Relaxed structures from a DFT study of Ni on In's site at the P core of the perfect 60° dislocation in InP (F-43m)

They can include metastable forms and reference structures, such as a clean host or a free molecule. Learned potentials proposed many of the starting structures, and made any amorphous part.

The defect in the dipole's cell (In287NiP288, charge +1, net moment 2 μB), relaxed in r2SCAN:
576
Lattice="19.6787 -20.5315 -0.9592 23.5939 20.5315 0.4259 0 0 16.707" pbc="T T T"
P 25.75 -0.478 -0.318
P 23.923 -3.851 -0.035
In 19.037 -2.979 -0.027
In 26.338 -2.995 -0.035
P 21.704 -7.258 0.137
In 24.111 -6.412 0.109
P 16.688 -3.876 0.08
P 31.578 -3.568 0.103
P 21.519 -17.536 0.199
In 23.969 -16.663 0.197
P 24.136 -14.095 0.223
In 26.577 -13.256 0.242
P 26.64 -10.671 0.205
In 21.772 -9.82 0.204
In 29.073 -9.797 0.234
P 29.089 -7.186 0.154
In 16.886 -6.426 0.217
In 31.519 -6.222 0.204
P 11.234 -0.936 0.249
In 16.814 -16.69 0.254
P 16.952 -14.136 0.322
In 19.343 -13.245 0.253
P 19.374 -10.687 0.256
In 11.993 -3.424 0.341
In 14.614 -9.865 0.386
P 14.534 -7.332 0.403
In 34.216 -2.893 0.406
P 12.234 -10.722 0.517
In 9.789 -6.704 0.596
P 42.171 -0.47 0.573
In 37.49 0.431 0.602
P 7.379 -7.398 0.728
P 35.015 -0.418 0.681
P 38.007 2.953 0.754
P 9.695 -4.238 0.853
In 5.428 -3.003 0.944
In 33.45 4.051 0.927
In 35.855 7.292 0.873
P 33.439 6.556 0.985
P 5.912 -0.452 1.095
In 8.322 0.406 1.116
In 1.354 0.459 1.105
P 31.093 3.164 1.06
In 30.998 10.629 1.079
P 9.169 2.867 1.211
In 28.65 7.32 1.163
P 28.601 9.84 1.187
P 11.759 6.264 1.296
P 26.299 6.403 1.3
In 14.185 7.215 1.349
P 14.206 9.827 1.275
P 21.486 9.807 1.341
In 16.647 10.673 1.334
In 23.886 10.684 1.299
P 23.956 13.241 1.331
P 16.732 13.256 1.33
In 26.35 14.138 1.277
In 11.75 3.635 1.356
In 26.439 3.862 1.361
P 19.111 6.386 1.399
In 21.519 7.247 1.376
In 19.182 14.092 1.362
P 19.424 16.654 1.425
P 26.589 16.686 1.38
In 21.889 17.541 1.424
P 24.096 2.948 1.482
P 16.848 2.955 1.487
In 19.263 3.824 1.497
P 14.857 -0.53 1.709
P 29.316 -0.425 1.734
In 17.243 0.41 1.713
In 24.514 0.418 1.736
P 22.145 -0.47 1.761
In 22.653 -2.995 2.03
In 31.426 0.845 2.028
P 20.267 -3.853 2.074
P 27.675 -3.804 2.089
In 15.464 -3.028 2.145
In 30.12 -2.897 2.131
P 25.37 -7.245 2.209
In 20.479 -6.407 2.22
In 27.793 -6.381 2.226
P 10.083 -1.147 2.208
P 17.944 -17.575 2.335
In 20.359 -16.662 2.295
P 20.524 -14.103 2.337
In 22.938 -13.233 2.312
P 22.988 -10.667 2.294
P 30.276 -10.708 2.339
In 18.183 -9.827 2.35
In 25.409 -9.819 2.286
P 18.098 -7.277 2.301
P 32.734 -7.154 2.316
In 15.805 -13.247 2.421
P 15.805 -10.709 2.458
In 13.325 -6.504 2.504
In 35.211 -6.385 2.455
P 13.178 -3.967 2.5
P 35.407 -3.808 2.502
In 11.037 -9.919 2.625
Ni 8.855 -3.117 2.613
In 37.931 -2.994 2.558
P 10.982 -7.413 2.693
P 38.587 -0.487 2.685
In 41.043 0.425 2.666
In 6.324 -6.394 2.824
In 34.06 0.673 2.811
P 6.741 -3.886 2.886
In 36.952 3.915 2.856
P 37.011 6.441 2.947
P 34.56 3.155 2.995
In 32.256 7.356 3.091
P 2.5 -0.433 3.19
P 5.478 2.998 3.25
In 29.915 4.031 3.161
P 29.865 6.538 3.238
P 32.211 9.866 3.156
In 4.976 0.459 3.261
In 7.972 3.806 3.286
P 8.104 6.386 3.299
In 27.461 10.733 3.288
In 13.007 10.756 3.347
P 27.521 13.274 3.337
In 10.56 7.212 3.365
In 25.117 7.281 3.393
P 17.869 9.82 3.428
P 25.08 9.832 3.378
In 20.292 10.671 3.431
P 20.377 13.236 3.446
In 22.797 14.112 3.429
P 13.143 2.914 3.474
P 27.641 3 3.455
In 15.582 3.82 3.547
P 15.459 6.394 3.454
P 22.736 6.394 3.467
In 17.887 7.249 3.478
P 23.046 16.669 3.503
In 25.474 17.578 3.477
P 20.511 2.966 3.605
In 22.895 3.84 3.558
In 13.579 0.387 3.715
P 18.527 -0.455 3.825
In 20.909 0.425 3.816
In 28.071 0.492 3.784
P 25.75 -0.476 3.859
P 11.202 -0.644 4.016
P 23.924 -3.85 4.143
In 19.035 -2.978 4.141
In 26.338 -2.993 4.143
P 16.687 -3.88 4.24
P 21.705 -7.258 4.314
P 29.09 -7.182 4.333
In 24.112 -6.411 4.286
P 31.579 -3.565 4.281
P 21.525 -17.534 4.376
In 16.813 -16.687 4.431
In 23.975 -16.65 4.378
P 24.139 -14.086 4.402
In 26.582 -13.252 4.423
In 19.344 -13.243 4.431
P 19.376 -10.685 4.434
P 26.643 -10.667 4.384
In 21.775 -9.819 4.382
In 29.075 -9.792 4.416
In 16.893 -6.427 4.388
In 31.52 -6.219 4.382
P 16.952 -14.133 4.498
In 14.616 -9.864 4.555
P 14.541 -7.333 4.564
P 9.577 -3.954 4.603
In 11.913 -3.112 4.563
In 34.216 -2.892 4.583
P 12.238 -10.719 4.692
In 9.761 -6.47 4.732
P 42.177 -0.467 4.747
In 37.49 0.433 4.78
P 7.398 -7.329 4.906
In 5.561 -2.967 4.94
P 35.016 -0.417 4.86
P 38.007 2.955 4.931
In 33.448 4.054 5.106
In 35.853 7.296 5.05
P 6.401 -0.472 5.183
P 31.091 3.168 5.238
P 33.439 6.559 5.163
In 1.36 0.457 5.272
In 28.661 7.347 5.339
In 31.017 10.688 5.255
In 9.072 0.383 5.356
P 9.292 2.942 5.357
P 28.622 9.871 5.365
In 26.384 14.159 5.434
In 11.831 3.715 5.535
In 26.445 3.874 5.537
P 11.79 6.322 5.475
P 26.311 6.418 5.477
In 14.212 7.249 5.53
P 21.498 9.818 5.517
P 14.218 9.853 5.452
In 16.659 10.689 5.511
In 23.899 10.698 5.471
P 16.739 13.268 5.507
P 23.983 13.255 5.501
In 19.19 14.099 5.538
P 26.689 16.705 5.498
P 19.121 6.398 5.576
In 21.528 7.258 5.553
P 19.43 16.66 5.601
In 21.896 17.543 5.599
P 16.861 2.972 5.667
P 24.102 2.956 5.659
In 19.274 3.836 5.677
P 14.904 -0.518 5.797
P 22.151 -0.463 5.938
P 29.313 -0.423 5.913
In 17.27 0.428 5.872
In 24.519 0.425 5.913
P 20.264 -3.849 6.246
In 22.651 -2.991 6.205
In 31.425 0.847 6.204
P 27.675 -3.802 6.268
In 15.441 -3.023 6.289
In 30.12 -2.895 6.31
P 25.37 -7.244 6.387
In 20.479 -6.403 6.395
In 27.793 -6.379 6.405
P 17.945 -17.574 6.509
In 20.36 -16.66 6.466
P 20.525 -14.101 6.514
In 22.939 -13.231 6.491
P 22.989 -10.666 6.473
P 30.279 -10.704 6.52
In 18.184 -9.825 6.525
In 25.411 -9.818 6.465
P 18.099 -7.275 6.475
P 32.735 -7.151 6.495
In 15.805 -13.244 6.595
P 15.806 -10.706 6.63
In 13.327 -6.491 6.644
In 35.212 -6.383 6.633
P 13.142 -3.961 6.613
P 35.408 -3.807 6.678
In 37.932 -2.993 6.733
In 11.021 -9.863 6.762
P 10.957 -7.341 6.794
In 41.044 0.426 6.837
In 8.803 -3.203 6.939
P 38.589 -0.486 6.86
In 6.284 -6.438 7.013
In 34.058 0.674 6.987
In 36.952 3.916 7.032
P 6.392 -3.9 7.118
P 37.013 6.442 7.121
P 34.56 3.155 7.171
P 2.604 -0.439 7.296
In 5.133 0.417 7.266
In 29.915 4.038 7.338
In 32.258 7.371 7.264
P 32.211 9.883 7.328
P 5.521 2.977 7.394
P 29.868 6.547 7.414
P 9.596 -0.776 7.541
In 8.011 3.788 7.453
P 8.118 6.376 7.466
In 27.448 10.721 7.466
In 13.009 10.76 7.528
P 27.484 13.259 7.524
P 13.15 2.868 7.636
P 27.642 3.006 7.632
P 15.461 6.389 7.632
P 22.735 6.394 7.644
In 10.568 7.216 7.552
In 25.115 7.277 7.57
P 17.872 9.822 7.604
P 25.07 9.826 7.555
In 20.296 10.675 7.606
P 20.387 13.239 7.619
In 22.81 14.118 7.594
In 25.537 17.582 7.591
In 15.568 3.808 7.727
In 22.894 3.84 7.736
In 17.886 7.249 7.656
P 23.089 16.673 7.655
In 13.608 0.301 7.808
P 20.512 2.967 7.785
P 18.526 -0.45 8
P 25.747 -0.472 8.04
In 20.908 0.425 7.994
In 28.069 0.496 7.962
P 23.921 -3.846 8.319
In 19.02 -2.976 8.306
In 26.336 -2.99 8.32
P 16.667 -3.875 8.397
P 21.539 -17.544 8.535
In 23.994 -16.68 8.526
P 21.703 -7.254 8.491
P 29.089 -7.185 8.512
In 24.11 -6.408 8.463
P 31.579 -3.566 8.459
In 16.814 -16.688 8.605
P 24.145 -14.107 8.568
In 26.586 -13.266 8.59
In 19.344 -13.242 8.607
P 19.375 -10.684 8.61
P 26.644 -10.677 8.558
In 21.773 -9.816 8.558
In 29.075 -9.796 8.596
In 16.885 -6.42 8.556
In 31.52 -6.22 8.561
P 16.953 -14.135 8.671
In 14.61 -9.857 8.72
P 14.529 -7.324 8.717
P 11.474 -0.695 8.674
P 12.222 -10.693 8.833
In 12.07 -3.152 8.786
In 34.217 -2.894 8.76
P 42.212 -0.472 8.895
In 9.816 -6.627 8.951
P 35.015 -0.418 9.035
In 37.488 0.432 8.953
P 7.403 -7.341 9.085
P 9.784 -4.137 9.058
P 38.008 2.953 9.105
In 5.383 -2.945 9.235
In 35.848 7.317 9.211
In 33.449 4.058 9.279
P 33.439 6.563 9.335
In 1.414 0.444 9.384
P 31.093 3.167 9.412
In 31.009 10.675 9.434
P 6.09 -0.458 9.462
In 8.592 0.403 9.549
In 28.658 7.34 9.517
P 28.614 9.864 9.543
P 9.229 2.908 9.562
P 11.778 6.27 9.646
P 14.213 9.837 9.629
In 26.351 14.145 9.625
In 11.801 3.632 9.693
In 26.441 3.87 9.715
P 26.307 6.414 9.655
In 14.193 7.226 9.702
In 21.522 7.252 9.73
P 21.489 9.812 9.695
In 16.653 10.68 9.687
In 23.888 10.689 9.65
P 23.957 13.245 9.683
P 16.739 13.262 9.681
In 19.19 14.096 9.708
P 26.569 16.695 9.711
In 21.914 17.542 9.746
P 16.856 2.965 9.844
P 24.098 2.953 9.838
P 19.116 6.394 9.754
P 19.442 16.657 9.766
In 19.265 3.833 9.854
P 14.934 -0.535 9.978
P 22.136 -0.463 10.124
P 29.316 -0.423 10.088
In 17.278 0.42 10.063
In 24.508 0.422 10.094
P 20.254 -3.846 10.416
P 27.673 -3.803 10.444
In 22.643 -2.991 10.379
In 31.427 0.848 10.383
In 15.493 -3.016 10.492
In 30.119 -2.896 10.486
In 20.367 -16.671 10.63
P 22.988 -10.672 10.645
In 25.409 -9.822 10.637
P 18.09 -7.27 10.648
P 25.368 -7.246 10.562
In 20.472 -6.4 10.57
In 27.791 -6.38 10.582
P 17.95 -17.579 10.679
P 20.526 -14.11 10.685
In 22.941 -13.24 10.654
P 30.278 -10.723 10.696
In 18.179 -9.822 10.699
P 32.736 -7.159 10.671
In 15.805 -13.249 10.766
P 15.803 -10.711 10.792
In 13.356 -6.528 10.837
In 35.212 -6.388 10.808
P 13.225 -4.009 10.847
P 35.415 -3.811 10.852
In 37.943 -2.996 10.902
In 11.041 -9.93 10.959
P 11.004 -7.422 11.019
P 38.6 -0.49 11.025
In 41.059 0.419 10.987
In 6.282 -6.462 11.195
In 8.781 -3.199 11.213
In 34.063 0.674 11.164
In 36.951 3.921 11.202
P 6.382 -3.924 11.31
P 34.561 3.156 11.344
P 37.007 6.45 11.283
In 32.254 7.358 11.44
P 2.469 -0.438 11.512
In 4.927 0.457 11.53
In 29.914 4.03 11.513
P 32.212 9.869 11.504
P 9.557 -0.764 11.646
P 5.485 2.987 11.589
In 7.986 3.798 11.641
P 29.864 6.538 11.59
In 27.441 10.712 11.645
P 8.106 6.379 11.651
In 10.567 7.19 11.721
In 25.109 7.271 11.747
P 25.063 9.82 11.733
In 13.006 10.75 11.703
P 27.478 13.25 11.702
P 13.131 2.842 11.809
P 27.64 3 11.808
P 15.447 6.373 11.806
P 22.728 6.387 11.822
In 17.873 7.236 11.832
P 17.861 9.81 11.781
In 20.283 10.664 11.783
P 20.366 13.228 11.798
In 22.784 14.106 11.777
P 23.023 16.663 11.847
In 25.443 17.579 11.808
In 13.554 0.269 11.943
In 15.547 3.791 11.897
In 22.886 3.834 11.915
P 20.502 2.963 11.963
In 28.068 0.49 12.137
P 18.503 -0.454 12.207
P 25.746 -0.476 12.215
In 20.889 0.422 12.186
P 23.916 -3.85 12.492
In 19.039 -2.975 12.496
In 26.332 -2.994 12.495
In 24.105 -6.412 12.637
P 16.694 -3.874 12.603
P 31.582 -3.567 12.633
P 21.519 -17.539 12.72
In 23.969 -16.654 12.712
P 24.135 -14.09 12.749
P 26.641 -10.67 12.735
In 21.77 -9.821 12.731
P 21.697 -7.258 12.665
P 29.09 -7.188 12.685
In 16.896 -6.421 12.745
In 31.52 -6.222 12.735
In 16.817 -16.691 12.778
P 16.95 -14.134 12.847
In 26.578 -13.256 12.769
In 19.344 -13.247 12.779
P 19.369 -10.687 12.784
In 29.075 -9.8 12.767
P 11.416 -0.689 12.837
In 14.625 -9.893 12.901
P 14.559 -7.367 12.899
In 12.047 -3.148 12.939
In 34.223 -2.893 12.933
P 12.239 -10.734 13.03
In 9.816 -6.659 13.131
P 42.149 -0.473 13.088
In 37.504 0.432 13.123
P 35.028 -0.419 13.207
P 7.401 -7.362 13.262
P 9.786 -4.17 13.289
P 38.008 2.958 13.277
In 5.354 -2.956 13.414
In 35.855 7.283 13.395
In 33.448 4.049 13.455
P 33.439 6.553 13.51
P 6.024 -0.463 13.638
In 1.317 0.46 13.594
P 31.092 3.16 13.587
In 31.009 10.655 13.611
In 8.536 0.365 13.658
P 9.196 2.873 13.743
In 28.655 7.331 13.693
P 28.611 9.854 13.719
P 11.768 6.24 13.826
P 26.304 6.408 13.831
P 14.206 9.822 13.806
In 23.877 10.681 13.827
In 26.34 14.134 13.801
In 11.764 3.592 13.857
In 26.44 3.865 13.891
P 19.103 6.378 13.93
In 14.181 7.208 13.877
In 21.51 7.241 13.907
P 21.478 9.802 13.871
In 16.645 10.67 13.865
P 23.945 13.237 13.858
P 16.729 13.253 13.86
In 19.179 14.089 13.891
P 26.545 16.685 13.889
P 16.829 2.946 14.021
P 24.097 2.949 14.013
In 19.245 3.814 14.032
P 19.421 16.651 13.954
In 21.884 17.536 13.951
P 14.812 -0.544 14.225
P 22.141 -0.469 14.3
P 29.315 -0.427 14.263
In 17.197 0.395 14.255
In 24.511 0.418 14.27
In 31.431 0.838 14.546
P 20.263 -3.851 14.605
P 27.673 -3.806 14.617
In 22.65 -2.996 14.561
P 25.367 -7.245 14.737
In 15.496 -3.006 14.683
In 30.12 -2.899 14.66
In 20.359 -16.666 14.818
In 22.937 -13.235 14.84
P 22.985 -10.669 14.823
In 25.407 -9.82 14.815
P 18.094 -7.275 14.835
P 32.732 -7.161 14.847
In 20.476 -6.405 14.752
In 27.791 -6.382 14.755
P 17.943 -17.576 14.862
P 20.522 -14.106 14.864
P 30.275 -10.724 14.87
In 18.18 -9.827 14.88
In 15.806 -13.25 14.951
P 15.802 -10.71 14.992
In 13.362 -6.577 14.997
In 35.208 -6.389 14.986
P 13.244 -4.058 14.963
P 35.405 -3.811 15.032
In 11.041 -9.953 15.139
In 37.929 -2.994 15.088
P 11.003 -7.448 15.198
P 38.587 -0.488 15.213
In 41.043 0.424 15.195
In 34.066 0.671 15.335
In 6.266 -6.495 15.37
In 8.736 -3.313 15.443
In 36.954 3.912 15.383
P 6.327 -3.961 15.483
P 34.561 3.154 15.522
P 37.011 6.439 15.474
In 32.254 7.344 15.616
P 2.424 -0.435 15.688
In 4.861 0.472 15.689
In 29.914 4.023 15.689
P 32.21 9.853 15.68
P 9.349 -0.828 15.81
P 5.464 2.991 15.764
In 7.964 3.796 15.812
P 8.098 6.378 15.825
P 29.862 6.53 15.767
In 27.433 10.698 15.819
In 10.558 7.19 15.888
In 25.105 7.264 15.922
P 25.055 9.811 15.908
In 13.003 10.747 15.877
P 27.46 13.233 15.876
P 13.084 2.826 16.016
P 27.639 2.996 15.984
P 15.434 6.355 15.985
P 22.724 6.382 15.996
In 17.865 7.224 16.009
P 17.856 9.8 15.958
In 20.28 10.658 15.962
P 20.366 13.224 15.977
In 22.785 14.104 15.959
P 23.035 16.66 16.035
In 25.465 17.571 16.008
P 20.502 2.957 16.135
In 15.533 3.771 16.081
In 22.886 3.829 16.088
In 13.554 0.299 16.297
In 28.071 0.489 16.313
P 18.503 -0.461 16.367
In 20.889 0.417 16.353
